Computed values

CsY$_{3}$Ge$_{5}$ (Cmcm, No. 63) by DFT-PBEsol -> magnetization M 0.0 Bohr magnetons per atom
Ca$_{2}$AgO$_{2}$Cl (R$\bar{3}$m, No. 166) by DFT-r2SCAN -> magnetization M 0.0 Bohr magnetons per atom
Ti$_{3}$Ru$_{6}$AlGe$_{2}$ (Immm, No. 71) by DFT-r2SCAN -> magnetization M 0.0 Bohr magnetons per atom
Ca$_{4}$SnAs$_{4}$ (P$\bar{4}$2$_{1}$c, No. 114) by r²SCAN+rVV10 -> magnetization M 0.0 Bohr magnetons per atom
CsBC$_{7}$ (Pmmm, No. 47) by DFT-r2SCAN -> magnetization M 0.0 Bohr magnetons per atom
FeGa3O6 (P-1) by r²SCAN+U -> magnetization M 0.0 Bohr magnetons per atom
Eu$_{6}$ClF$_{13}$ (P3, No. 143) by DFT-r2SCAN (remark: the magnetic order is undecided) -> magnetization M 2.0 Bohr magnetons per atom
Cd$_{2}$NF (I$\bar{4}$2d, No. 122) by HSE06+D3 -> magnetization M 0.0 Bohr magnetons per atom
WGeSi (P4/nmm, No. 129) by DFT-r2SCAN -> magnetization M 0.0 Bohr magnetons per atom
W2TeSe3 (P63/mmc) by r²SCAN+rVV10 -> magnetization M 0.0 Bohr magnetons per atom
BiAs$_{3}$O$_{6}$ (P$\bar{1}$, No. 2) by DFT-r2SCAN -> magnetization M 0.0 Bohr magnetons per atom
Zr$_{4}$C$_{3}$Te$_{2}$ (P$\bar{3}$m1, No. 164) by DFT-r2SCAN -> magnetization M 0.0 Bohr magnetons per atom
DyNi₂P₂ (I4/mmm, tetragonal) by DFT-r2SCAN (remark: 4f moments left out) -> magnetization M 0.0 Bohr magnetons per atom
Co$_{2}$InSe$_{2}$ (I4/mmm, No. 139) by r²SCAN+rVV10 -> magnetization M 0.0 Bohr magnetons per atom
Pd$_{8}$Cu$_{7}$In$_{3}$ (Cmmm, No. 65) by vdW-DF-cx -> magnetization M 0.0 Bohr magnetons per atom
Os$_{3}$Ge$_{4}$As$_{3}$ (Im$\bar{3}$m, No. 229) by DFT-r2SCAN -> magnetization M 0.0 Bohr magnetons per atom
Ba$_{5}$Y$_{8}$Mn$_{4}$O$_{21}$ (I4/m, No. 87) by r²SCAN+U -> magnetization M 0.0 Bohr magnetons per atom
Nd$_{3}$Cu$_{2}$Hf(PO$_{4}$)(SO$_{4}$)$_{3}$(TeO$_{3}$)$_{4}$ (P1, No. 1) by r²SCAN+U (remark: 4f moments left out) -> magnetization M 0.0 Bohr magnetons per atom
BP (P4$_{2}$/mnm, No. 136) by r²SCAN+rVV10 -> magnetization M 0.0 Bohr magnetons per atom
YNi$_{7}$O$_{12}$ (Im$\bar{3}$, No. 204) by DFT-r2SCAN -> magnetization M 0.3 Bohr magnetons per atom
Pd$_{5}$Pb$_{3}$ (C2/c, No. 15) by revTPSS -> magnetization M 0.0 Bohr magnetons per atom
Ca$_{2}$Pd$_{9}$Hg (P4/mmm, No. 123) by DFT-r2SCAN -> magnetization M 0.0 Bohr magnetons per atom
Fe$_{2}$Ni$_{6}$P (Cmmm, No. 65) by DFT (LDA) (remark: the magnetic order is undecided) -> magnetization M 0.0 Bohr magnetons per atom
GeSiS3 (Pc) by r²SCAN+rVV10 -> magnetization M 0.0 Bohr magnetons per atom
Cs$_{2}$TcO$_{3}$F$_{3}$ (P3m1, No. 156) by r²SCAN+rVV10 -> magnetization M 0.0 Bohr magnetons per atom
MgBeSn$_{2}$As$_{4}$ (I$\bar{4}$, No. 82) by r²SCAN+rVV10 -> magnetization M 0.0 Bohr magnetons per atom
Sc4AsTe4 (I4/m) by DFT-r2SCAN -> magnetization M 0.0 Bohr magnetons per atom
K2LiAlAs2 (P-4m2) by r²SCAN+rVV10 -> magnetization M 0.0 Bohr magnetons per atom
Na$_{4}$Hf$_{3}$Ti$_{9}$N$_{16}$ (P1, No. 1) by DFT-r2SCAN -> magnetization M 0.0 Bohr magnetons per atom
Sc$_{2}$ZrTi$_{2}$C$_{4}$ (C2/m, No. 12) by DFT-r2SCAN (remark: the magnetic order is undecided) -> magnetization M 0.1 Bohr magnetons per atom
Hg$_{4}$Ti$_{6}$Ta$_{4}$O$_{25}$ (P2, No. 3) by r²SCAN+U -> magnetization M 0.0 Bohr magnetons per atom
Ta$_{2}$Co$_{3}$Si$_{2}$ (R3m, No. 160) by DFT-r2SCAN -> magnetization M 0.4 Bohr magnetons per atom